DFT results

r²SCAN predicts that a (1 0 0) slab of lanthanum orthoantimonate (LaSbO4) (space group P2_1/c) has an ionization potential (IP) of 5.97 eV. HSE06 predicts that Mn4MgS5 (space group I4/mmm) has a calculated minimum direct energy gap of 3.15 eV. r²SCAN gives Bi2PbBa4 (space group I-42d) a shear elastic modulus of 12 GPa and a tensile modulus of 31 GPa. r²SCAN+rVV10 gives sodium trisulfide (Na2S3) (space group Cmc2_1) a formation energy per atom of -0.81 eV atom⁻¹. In experiments on Na2S3 (phase not stated), the formation enthalpy is -103.4 kcal/mol (298 K). r²SCAN predicts that silver tetraiodozincate (Ag2ZnI4) (space group Fd-3m) has a r2SCAN high-frequency relative permittivity of 5.47. r²SCAN+U predicts that In16Mn7CdO32 (space group P-43m) has a volume per atom of 13.3 Å³ per atom. r²SCAN gives Zn(OH)2·H2O (space group P31c) a bulk modulus of 27 GPa. r²SCAN gives NiCd (space group Fd-3m) a bulk modulus of 106 GPa.